Ba3Ga2HfO8 (P-3m1); DFT-r2SCAN; bulk modulus B: 107 GPa
K3PbPu3S8 (R-3m); r2SCAN+rVV10; per-atom electron population of the occupied Pu(5f) states: 5.1; normalized first moment of the occupied Pu 5f projected density of states about E_F: -1.61 eV; per-atom electron population of the occupied S(3p) states: 4.6; normalized first moment of the occupied S 3p projected density of states about E_F: -2.55 eV